First-principles data

layered hexagonal (held flat) AlN with Mg on 12.5% of the cation sites and Hf on 12.5% of the cation sites, with the dopants filling adjacent basal planes in turn (stress-free, Al36Mg6Hf6N48 cell) was studied in r²SCAN+rVV10, where its mean Bader charge on Mg atoms equals 1.71 e, its mean Bader charge on Al atoms equals 2.52 e, its mean Bader charge on Hf atoms equals 2.34 e and its mean Bader charge on N atoms equals -2.39 e.
Os substituting for Ti (OsTi) in antiferrodistortive SrTiO3 (charge 0, spin 1, about C1 symmetry, nucleus: O with 1 Os at 1.93 Å, 1 Ti at 2.04 Å and 2 Sr at 2.68 Å, 1.93 Å from the atom with the most spin) was studied in PBEsol on HSE06 geometries (remark: some of the distortion may be the host's own), where its ¹⁷O hyperfine coupling (Axx + Ayy + Azz)/3 equals -1.26 MHz, its ¹⁷O dipolar hyperfine coupling T (A∥ = a_iso + 2T) equals 6.87 MHz, its ¹⁷O nuclear quadrupole coupling e²Qq/h equals -2.84 MHz and its integrated spin magnetization in the atom's Voronoi volume equals 0.190 electrons.
A kink in the step along [011] on the (100) surface of Rh in Fm-3m (unreconstructed, from the vicinal (29 -5 3) surface with kinks 10.7 Å apart and terraces 9.7 Å wide) was studied in LDA on rescaled PBEsol geometries (remark: the same calculation in r2SCAN+rVV10 missed its lab check; not converged with the slab's thickness or the k-mesh), where its energy cost of forming a single kink equals 247 meV, its mean thermal kink spacing x0 (independent-kink estimate, 25 °C) equals 2000 nm, its mean thermal kink spacing x0 (independent-kink estimate, 200 °C) equals 57 nm and its mean thermal kink spacing x0 (independent-kink estimate, 400 °C) equals 9.6 nm.
Within transition-state theory on r²SCAN+rVV10, an individual Pt atom on the (100) surface of Ta (remark: this method missed its lab check on barriers; the prefactor is assumed, and may be tenfold off) is found to have an exchange rate per path with a surface atom at 25 °C of 1.7e-22 s⁻¹, an exchange rate per path with a surface atom at 100 °C of 1.2e-15 s⁻¹, an exchange rate per path with a surface atom at 250 °C of 7.7e-08 s⁻¹ and an exchange rate per path with a surface atom at 400 °C of 0.0016 s⁻¹.
Within DD-RSH-CAM, Ni substituting for Ga (NiGa) in cubic GaAl3P4 in P-43m, no. 215 (an ordered alloy) is found to have a dNN(Ni–P) at q = 0 of 2.38 Å, a magnitude of the Ni displacement from its lattice site for defect charge 0 of 0.04 Å, a dNN(Ni–P) at q = -1 of 2.39 Å and a magnitude of the Ni displacement from its lattice site for defect charge -1 of 0.09 Å.
Within HSE06-D3(BJ)//r²SCAN+rVV10, the reaction O-H* + Cu(hfac)(vtms) → O-Cu(vtms)* + Hhfac (first ligand exchange; vtms = vinyltrimethylsilane) on hydroxylated monoclinic-phase HfO2 (-111), OH site density 2.3 per nm² terminal plus 2.3 per nm² bridging (1.31 nm² cell) (remark: not checked against measurements) is found to have an E_rxn (separated products vs. separated reactants) of 0.46 eV, an E(separated products, best site found) − E(separated reactants) of -0.40 eV, an E_rxn with the gaseous product still adsorbed, relative to the separated reactants of -0.18 eV and a desorption energy E_des (gaseous product) of 0.64 eV.
an added In atom in a-Mo2C (relaxed from the largest voids, mean over sites) was studied in r2SCAN (remark: a learned potential made the glass), where its Bader charge of In at its equilibrium site equals 0.13 e, its QTAIM atomic volume of In at the equilibrium position equals 17.0 Å3, its local moment on the In atom at its resting site equals 0 Bohr magnetons and its relaxed NN distance around In equals 2.47 Å.
Within RPBE ΔSCF on r²SCAN+rVV10 geometries, a Si atom (bonded to 4 W of the surface) of reacted SiI4 (split into Si (on W) and 4 × I (on W)) on bare W(110) surface (coverage 0.88 per nm²) (remark: its lab check passed, but had no case like this; other products may be lower) is found to have an EB(Si 2p3/2) (EF = 0, calibrated to one experimental line) of 98.16 eV.